Simulation summary

Task: estimate the r2SCAN molecular dynamics result for the recoil ejection of MoF from the surface of monolayer of MoS2 with S replaced by F at 2.9 per nm² (one trajectory at a recoil energy of 14.24 eV, collective outward-normal kick to MoF including bridging ligands, 5 Mo-S and 1 F-Mo surface bonds, Mo 1.53 Å below the highest atom, 1.40 nm² cell, 0 K).
Answer: mag. moment on the MoF (atomic spheres, 117.69 fs) 2.86 μ_B, mag. moment on the MoF (atomic spheres, 142.1 fs) 3.56 μ_B, mag. moment on the MoF (atomic spheres, 168.25 fs) 3.76 μ_B, mag. moment on the MoF (atomic spheres, 204.14 fs) 3.88 μ_B and mag. moment on the MoF (atomic spheres, 249.91 fs) 4.00 μ_B